First-principles data

compound & space group & theory & remark & mixing enthalpy (reference states: Sc and Li, both in space group Fm$\bar{3}$m) [meV/atom] \\
\hline
cubic Li$_{3}$Sc & Pm$\bar{3}$m & PET-OMat-S (machine-learned potential) & doubtful: the cell and its end members may not have kept one structure & 236.2 \\
tetragonal LiSc & P4/mmm & DFT (PBEsol) & doubtful: the cell and its end members may not have kept one structure & 237.9 \\